Calculated properties

## copper dialuminide (CuAl$_2$) (I4/mcm, No. 140), C16 structure, uniaxial tension along [100], all other stress components relaxed
RPBE results
remark: the same calculation in r2SCAN missed its lab check
ideal tensile strength (first maximum of the true stress): 10.2 GPa

## tantalum disilicide (TaSi$_2$) (P6$_2$22, No. 180), C40 structure, uniaxial tension along [0001], all other stress components relaxed
DFT (PBEsol) results
remark: the same calculation in r2SCAN missed its lab check; in r2SCAN an instability sets in before the peak
ideal tensile strength (first maximum of the true stress): 37.8 GPa

## CdTe (F-43m), in tension along [221], other stresses relaxed
HSE06 on r²SCAN geometries results
remark: the same calculation in r2SCAN missed its lab check
ideal tensile strength estimated at the r2SCAN peak strain: 6.46 GPa

## GaN (P63mc), ordered alloy with Al on 1 of 8 Ga sites, wurtzite structure, neutral Ga7AlN8 cell of symmetry P3m1, in tension along [0001], other stresses relaxed
r2SCAN meta-GGA results
remark: not checked against measurements; earlier instabilities weren't tested
ideal tensile strength (first maximum of the true stress): 35.4 GPa
engineering strain corresponding to the ideal tensile strength: 13.4 %
relative change in theoretical tensile strength σ$_{th}$ vs. the pure host: 2.4 %

## magnesium aluminium oxide (MgAl$_2$O$_4$) (Fd$\bar{3}$m, No. 227), spinel, uniaxial-stress tension along [111]
r2SCAN meta-GGA results
remark: this method missed its lab check
ideal tensile strength (first maximum of the true stress): 46.2 GPa
ideal strength to Young's modulus ratio: 0.124

## zinc monoselenide (ZnSe) (F$\bar{4}$3m, No. 216), tensile loading in the [110] direction, uniaxial stress state
r2SCAN meta-GGA results
remark: this method missed its lab check
ideal tensile strength (first maximum of the true stress): 9.80 GPa
ideal strength to Young's modulus ratio: 0.120

## wolfram (W) (Im$\bar{3}$m, No. 229), periodically ordered alloy containing 1 Rh_W per 16 W lattice sites, W$_{15}$Rh (Pm-3m), neutral cell, [100] uniaxial tension with lateral and shear stresses relaxed
RPBE results
remark: not checked against measurements; earlier instabilities weren't tested
ideal tensile strength (first maximum of the true stress): 21.5 GPa
engineering strain corresponding to the ideal tensile strength: 12.5 %
relative change in theoretical tensile strength σ$_{th}$ vs. the pure host: -21.4 %

## vanadium aluminium carbide (V$_2$AlC) (P6$_3$/mmc, No. 194), Mn+1AXn (MAX) phase, pulled along [10$\bar{1}$0], remaining stress components fully relaxed
DFT (PBEsol) results
remark: the same calculation in r2SCAN missed its lab check
ideal tensile strength (first maximum of the true stress): 32.2 GPa